Crystal; Space group; System; Method; Cleaving energy [J m⁻²]
NaTaBr₆; C2/m; atomically thin sheet, 1-layer; PET-OMat-S+D3(BJ) (machine-learned potential); 0.21
ZrSeTe; P6₃mc; atomically thin sheet, number of layers: 5; r2SCAN+D3(BJ); 0.34
HfSeH₂; R3̄m; atomically thin sheet, number of layers: 2; rVV10; 0.44
LaAt₃; Cmcm; atomically thin sheet, 1-layer; PET-MAD-S 1.6+D3(BJ) (machine-learned potential); 0.27